Calculated properties

## (20-25)[1-210] symmetrical tilt boundary in hexagonal close-packed rhenium
r2SCAN results
remark: a lower structure may exist
shortest Re-Re distance: 2.49 Å